[HSE06] InGa2P2Sb (Cm), (010) surface, 8.2 Å film: average nearest-neighbor distance = 2.426 Å, separation of the film's two opposite outermost atomic planes = 7.056 Å, smallest interatomic separation = 2.324 Å